First-principles data

[PBE+D3] monoclinic Hg₄SSe₃ in Cm (remark: doubtful: it includes the strain energy of another functional's geometry): E_f = -0.16 eV/atom